DFT results

With r²SCAN+U, we obtain for MnSrSbO6 (P312) an absolute value of the nuclear quadrupole coupling constant of manganese of 13.0 MHz, a highest nuclear quadrupole resonance frequency of manganese of 3.89 MHz, a zz component of the Sb electric-field-gradient tensor in its principal axis system of 3.75 ×10²¹ V/m², an EFG asymmetry parameter η at the Sb site of 0.00, an absolute value of the nuclear quadrupole coupling constant of antimony of 49.3 MHz and a highest nuclear quadrupole resonance frequency of antimony of 14.8 MHz.